GGA-PBEsol gives CoNiGe2 (space group P4/mmm) a D_calc of 8.945 g/cm3, a mean nearest-neighbour distance of 2.506 angstrom, an a-axis lattice constant of 2.891 angstrom, a length of lattice vector c of 5.839 angstrom and an average distance from the Ge site to its 14 nearest neighbors of 2.678 angstrom.